Simulation summary

(10-10) Sc2Au4ZnAl surface [P-3m1] by r2SCAN → work function 4.13 eV
(112) Mn3Co3Ga2 surface [Pmmm] by r2SCAN → work function 4.54 eV